Pr2Te4O11 (C2/c, #15), 300 K
functional: r2SCAN meta-GGA
median free path of the heat carriers: 27 nm
median speed of heat-carrying phonons: 2.3 km/s
thermal-conductivity-weighted median phonon lifetime: 11 ps

Gd3SbO3 (C2/m, #12)
functional: r2SCAN meta-GGA
specific heat capacity at constant volume cV (T = 298 K): 0.240 J/(g K)

LiSr3NbO6 (R-3c, #167), negative charge carriers (e⁻)
functional: r2SCAN with spin–orbit coupling
absolute Seebeck coefficient S(T = 900 K) at doping level N = 1e+18 cm⁻³: -777 μV K⁻¹
absolute Seebeck coefficient S(T = 900 K) at doping level N = 1e+19 cm⁻³: -578 μV K⁻¹
absolute Seebeck coefficient S(T = 900 K) at doping level N = 1e+20 cm⁻³: -380 μV K⁻¹
absolute Seebeck coefficient S(T = 900 K) at doping level N = 1e+21 cm⁻³: -181 μV K⁻¹

Ca2Pd(PO4)2 (C2/m, #12), negative charge carriers (e⁻)
functional: HSE06 with spin–orbit coupling
maximum PF/τ at 300 K: 23 ×10¹⁰ W/(m K² s)
maximum PF/τ at 600 K: 32 ×10¹⁰ W/(m K² s)
maximum PF/τ at 900 K: 37 ×10¹⁰ W/(m K² s)

AuAsO2 (C2), at 600 K
functional: r2SCAN+rVV10
third-order anharmonic force in classically sampled thermal configurations as a percent of the harmonic force: 23
percentage contribution of four-phonon processes to the scattering of heat-carrying phonons: 42
off-diagonal contribution to lattice thermal conductivity in percent: 23

MnCr2Se2S2 (F-43m, #216), 600 K
functional: r2SCAN meta-GGA
phonon frequency at which cumulative κ_lat reaches 50% of the total: 44 cm-1
phonon frequency at which cumulative κ_lat reaches 90% of the total: 102 cm-1

BaMgTe2O7 (Ama2, #40)
functional: r2SCAN meta-GGA
Ba root mean square displacement (1D RMSD) at 0 K: 0.038 Å
Mg root mean square displacement (1D RMSD) at 0 K: 0.050 Å
Te root mean square displacement (1D RMSD) at 0 K: 0.031 Å
O root mean square displacement (1D RMSD) at 0 K: 0.058 Å

TlTbSe2 (R-3m), at 300 K
functional: r2SCAN+rVV10
upper cut-off frequency enclosing 50% of the integrated spectral thermal conductivity κ(ω) for 100 nm grains: 57 cm-1
upper cut-off frequency enclosing 90% of the integrated spectral thermal conductivity κ(ω) for 100 nm grains: 148 cm-1

Mn3SiO4F2 (Pnma)
functional: r2SCAN+U
nearest-neighbour Si–O distance: 1.62 Å
nearest-neighbour Mn–O distance: 2.08 Å
nearest-neighbour Mn–F distance: 2.12 Å

Mn(SeO3)2 (P2_1/c, #14), 600 K
functional: r2SCAN+U
median free path of the heat carriers: 30 nm
median speed of heat-carrying phonons: 2.9 km/s
thermal-conductivity-weighted median phonon lifetime: 9.3 ps

Ca4Hf4O11 (Pm, #6)
functional: r2SCAN with spin–orbit coupling
remark: The undoped crystal's own electrons and holes change the coefficient by 10 μV/K or more up to 10¹⁸ per cm³ at 900 K, and the second set's often at heavier doping and lower temperature too. Those values hang on the gap, and on giving electrons and holes the same relaxation time. r2SCAN usually makes a gap too narrow. HSE06 gives these bands a gap of 1.52 eV
undoped conductivity σ divided by scattering time τ at 600 K: 0.00055 ×10¹⁸ per Ω m s
undoped conductivity σ divided by scattering time τ at 900 K: 0.020 ×10¹⁸ per Ω m s

CdBeTe2 (Cm, #8), 600 K
functional: r2SCAN+rVV10
phonon frequency at which cumulative κ_lat reaches 50% of the total: 29 cm-1
phonon frequency at which cumulative κ_lat reaches 90% of the total: 88 cm-1